First-principles data

MACE-MPA-0 (machine-learned potential) run on TiZn2Al5 (C2/m), +2% biaxial strain in the (010) plane, other dimensions held (remark: doubtful) finished: energy relative to the unstrained structure = 6.734 meV/atom, average in-plane normal stress (+ tensile, − compressive) = 3.305 GPa
DFT-PBEsol run on orthorhombic indium oxide In2O3 (Cmc21), +3% isotropic strain within the (001) plane finished: energy relative to the unstrained structure = 10.77 meV/atom, average in-plane normal stress (+ tensile, − compressive) = 2.933 GPa